Simulation summary

Formula  Symmetry  System  Method  Calculated band-gap energy [eV]
SnGeSe2  Pmc21  -  HSE06  1.20
ordered WS0.5Se1.5  P3m1, no. 156  -1.5% [1-100] uniaxial strain, lateral dimensions fixed  HSE06@PBE  1.22
Ba4PbZr5O15  Cmmm  -  r²SCAN  3.83
ordered BiSbS1.5Te1.5  R3m, no. 160  -  PBE+D3(BJ)  0.42